Computed values

According to HSE06 on r2SCAN geometries, a Ga atom (bonded to 5 O; to 4 O without the defect; 1.83 Å from the defect) at an O vacancy (charge +2; the missing O was bonded to 3 Ga; nearest metals Ga at 1.8 Å, Ga at 2.1 Å, Ga at 2.3 Å, In at 2.8 Å and Ga at 3.3 Å) in amorphous In-Ga-Zn oxide (In:Ga:Zn = 1:4:1) (remark: such values missed their lab check; a learned potential made the glass; includes a lasting rearrangement of the glass) has a quadrupole interaction constant C_Q of the ⁷¹Ga nucleus of -13.4 MHz. At the ωB97M-V//ωB97X-D3(BJ) level, formation of the OH⁻ fragment ion from gas-phase TeO(OH)2⁻ by neutral loss of TeO(OH) (remark: not checked against measurements) shows an energy of dissociation at 0 K of 2.62 eV. At the HSE06-D3(BJ) on r2SCAN+rVV10 geometries level, free-standing monolayer 1H-WSe2 with two Se vacancies, one in each face and as close as they can be (in a periodic sheet of 79 atoms) shows a calculated gap between the filled and empty levels at Γ of 1.69 eV. At the r2SCAN level, the boron–carbon complex (B_Si–C_i) in c-Si (charge 0, C2v symmetry, local vibrational mode: the 2nd highest of 4) shows a ¹²C→¹³C isotope shift of the harmonic frequency for the defect's C atom of -24.8 cm-1. According to optB88-vdW//rev-vdW-DF2, the reaction CH3OH* → CH2OH* + H* on Rh(111) precovered with 3.0 CH2CHCH2 per nm² (1.01 nm² cell) (remark: the same calculation in rev-vdW-DF2 missed its lab check on clean surfaces' barriers) has an activation energy from the adsorbed reactant of 0.82 eV and a reverse activation energy relative to the separately adsorbed products of 0.77 eV. According to r2SCAN+rVV10, the reaction Si-O + H2 → Si-H + H-O of one molecule with one Si-O bond in non-crystalline SiO2 (one site chosen for a low-lying TS, d(Si–O) = 1.62 Å, ∠Si–O–Si = 132°, 4 O on the attacked Si, 2 Si on the leaving O) (remark: this method missed its lab check on reaction energies; a learned potential made the glass) has a free energy change of the reaction at 25 °C with every gaseous species at 1 bar of 1.01 eV, a free energy change of the reaction at 400 °C with every gaseous species at 1 bar of 1.48 eV and a free energy change of the reaction at 900 °C with every gaseous species at 1 bar of 2.11 eV. According to r2SCAN, the V_Si–C complex in Ni2Si (nickel silicide) (space group #62) (C coordinated by 6 Ni) has a smallest ħω of the three localized C modes in a rigid host lattice of 41 meV, an intermediate ħω of the three localized C modes in a rigid host lattice of 51 meV and an energy of the highest of the three local vibrational modes of C in a frozen host lattice of 66 meV. According to rev-vdW-DF2, the reaction Co(iPr-amd)* + O* → Co(CH3CH(CH2)NC(CH3)NCH(CH3)CH3)* + OH* on Co(0001) (iPr-amd: N,N'-diisopropylacetamidinate) has a TS C···H distance (bond cleavage) of 1.48 Å, a length of the forming H-O bond in the transition state of 1.17 Å, an imaginary frequency of the transition state (magnitude, rigid slab) of 1118 cm-1, a net Bader charge on the adsorbate in the activated complex of -1.07 e and a zero-point energy contribution to the forward activation barrier of -0.16 eV. At the HSE06 on r2SCAN+rVV10 geometries level, an antiparallel bilayer of PtS2 in AbC AcB stacking (at -2% biaxial strain, sites lettered from the bottom, anions in capitals) (remark: not checked against measurements) shows an E_VBM − E_vac (top-side vacuum, k at 0.26 of Γ→K) of -6.480 eV, a VBM weight on layer 1 from the bottom of 54 %, a VBM weight on layer 2 from the bottom of 46 %, a conduction band edge Ec at 0.71 of the Γ–K distance from the zone center, relative to the vacuum level on the upper side of -4.417 eV, a layer-projected weight of the conduction band minimum (CBM) on layer 1 from the bottom of 29 % and a layer-projected weight of the conduction band minimum (CBM) on layer 2 from the bottom of 71 %. At the HSE06 level, wurtzite Al0.67Sc0.33N with 12.5% Lu on the cation sublattice (single-domain, fully relaxed Al26Sc16Lu6N48 supercell, one special quasi-random structure) (remark: not checked against measurements) shows an elastic constant C11 of 279 GPa, an elastic constant C12 of 150 GPa, an elastic constant C13 of 133 GPa, an elastic constant C33 of 172 GPa and an elastic constant C44 of 105 GPa. According to r2SCAN+rVV10, initially unmodified, bare monoclinic ZrO2(-111) in which 1.5 O per square nanometre have each given way to 2 Br (surface unit cell of 1.33 nm²) has a mean net atomic charge (Bader) before modification, surface Zr that gains 1 added Br neighbors of 2.65 e, a mean net atomic charge (Bader) after modification, surface Zr with 1 added Br neighbours of 2.63 e, a ⟨d(Zr–O)⟩ of the intact back bonds before modification for surface Zr bonded to 1 of the added Br atoms of 2.169 Å and an average length of the unbroken Zr–O back bonds after surface modification, for surface Zr atoms with 1 added Br attached of 2.155 Å. At the harmonic transition-state theory on r2SCAN+rVV10//rev-vdW-DF2 level, the reaction CHCHCHCHCH* + O* → CHCHCCHCH* + OH* on Ni(111) (remark: the same calculation in rev-vdW-DF2 missed its lab check on barriers) shows a log10 of the forward rate constant in site⁻¹ s⁻¹ at 200 °C and unit coverages of 3.6, a log10 of the forward rate constant in site⁻¹ s⁻¹ at 300 °C and unit coverages of 5.3, a log10 of the forward rate constant in site⁻¹ s⁻¹ at 400 °C and unit coverages of 6.5 and a log10 of the backward rate constant in site⁻¹ s⁻¹ at 300 °C and unit coverages of 2.6. According to DD-PBE0 + transition-state theory with r2SCAN prefactors, an O vacancy in amorphous In-Zn oxide (In:Zn = 1:1) (162-atom sample no. 2) (remark: a learned potential made the glass; not checked against measurements) has an Ea of defect diffusion in charge state +2, 100–400 °C of 1.32 eV and a log10 D0 (cm²/s), q = +2, 100–400 °C of -2.6. According to DLPNO-CCSD(T)/CBS//B3LYP-D4 plus ωB97M-V/SMD solvation, water attack on the SiN_x model cluster Si(NH2)F2-NHSiH3 in the aqueous phase with rupture of the Si–N bond (neat H₂O, 3 added explicit H₂O, associative route other than the lowest-lying one located) (remark: this method missed its lab check; the vibrations don't confirm a saddle; ωB97M-V's Si-N barriers are far below those from measured etch rates) has a Δ‡G at 25 °C (greatest increase from the reactants or any preceding local minimum) of 81.1 kJ mol⁻¹. At the rev-vdW-DF2 level, one Sb adatom on pristine θ-TaN(0001) with Ta termination (remark: the same calculation in r2SCAN+rVV10 missed its lab check on barriers) shows an activation energy for adatom hopping along the easiest direction of 0.519 eV. At the HSE06-D3(BJ)//r2SCAN+rVV10 level, the reaction In(HCOO)* + HCOOH(g) → In(HCOO)2* + H* (on O) at a top In atom (originally bonded to 5 O) on clean In2O3(111) surface of the bixbyite phase (surface unit cell of 1.78 nm²) (remark: not checked against measurements; a state may be metastable) shows a reaction energy of the ligand's uptake of -1.32 eV.